DFT results

RbK5I6 in No. 12 by r²SCAN+rVV10 shifted to the HSE06 gap → direct-transition absorption onset at α = 1 × 10⁴ cm⁻¹ 5.02 eV, computed blueshift of the absorption onset from the bandgap 0.02 eV, direct-transition absorption onset at α = 10 × 10⁴ cm⁻¹ 5.83 eV, direct absorption coefficient at 589 nm 0.00 per μm, photovoltaic efficiency limit of a 0.5 μm film from direct optical transitions 0.0 %